Calculated properties

According to MACE-MPA-0+D3(BJ) (machine-learned potential), CdGa2GeO6 (C2/c) has a VRH shear modulus G of 40.41 GPa, a Young's modulus (Voigt–Reuss–Hill average) of 106.5 GPa, a Poisson's ratio (Voigt–Reuss–Hill average) of 0.317, a longitudinal wave velocity of the polycrystalline aggregate of 5.310 km s⁻¹, a transverse elastic wave velocity in the polycrystal of 2.747 km s⁻¹ and an elastic Debye temperature θ_D of 389.0 K.
At the BEEF-vdW level, a neutral Ge vacancy (8-fold site) in CaZn4Ge3 (P4/mmm) (32-atom cell) (remark: doubtful) shows a mean density of states in a window of roughly ±0.4 eV centred on E_F of 0.256 states/eV per atom.
At the PBEsol+DMFT level, a (10-10)-oriented surface of Sc2TiZn6 (P6/mmm) (film 19.2 angstroms in thickness) shows a computed E_gap of 0.00 eV.
According to DFT-r2SCAN, a (110)-oriented surface of HfSiO4 (I41/amd) (film 9.3 angstroms in thickness) has an electron affinity (EA) of 3.14 eV.
According to DFT-PBEsol, La6AuAg2 (P-3m1) has a formation enthalpy of -0.22 eV atom⁻¹.
According to DFT-HSE06, Pb3CdTeSe3 (P4mm) has a computed E_gap of 0.30 eV.
According to r2SCAN+rVV10+SOC, Pb substituting for Ru in B2 TiRu (Pm-3m) (12.5% Pb) has a mean density of states in a window of roughly ±0.4 eV centred on E_F of 0.636 states/eV per atom.
At the DFT-r2SCAN level, the point defect Cd_Pd in ScPd2Cu (P4/mmm) (1 out of 16) shows a substitution energy E_sub of 2.35 eV.
At the DFT-PBEsol level, the point defect Au_Pt (11-fold site) in LaPt6Ge3Si (P-6m2) (1 out of 18) shows a mean density of states in a window of roughly ±0.4 eV centred on E_F of 0.415 states/eV per atom.
According to rVV10, the point defect As_S (site 3 of 3) in ZrPtS3Te (P3m1) (3.7% As doping) has a mean density of states in a window of roughly ±0.4 eV centred on E_F of 0.315 states/eV per atom.
At the DFT-HSE06 level, a (10-11)-oriented surface of WPd4 (R-3m) (film 4.8 angstroms in thickness) shows a mean density of states in a window of roughly ±0.2 eV centred on E_F of 0.665 states/eV per atom.
According to SevenNet-l3i5 (machine-learned potential), a (11-20)-oriented surface of InGa2BAs4 (R3m) (film 9.8 angstroms in thickness) has a specific surface energy of 0.19 J m-2.
According to DFT-HSE06, Si substituting for Al in Ti3ZnAl2 (P4/mmm) (1 in 18) has a substitution energy E_sub of -0.45 eV.
At the DFT-r2SCAN level, the neutral point defect Pt_Sn in La2Pt3Sn (P63/mmc) (36-atom supercell, elemental reference states) shows a formation enthalpy of 0.15 eV.
At the BEEF-vdW level, the (100) surface of YPd5Al2 (I4/mmm) (8.2 Å film) (remark: doubtful) shows a mean density of states in a window of roughly ±0.2 eV centred on E_F of 0.402 states/eV per atom.
At the DFT-r2SCAN level, a (11-20)-oriented surface of NiAs-type TiSe (film 6.7 angstroms in thickness) shows a specific surface energy of 0.91 J m-2.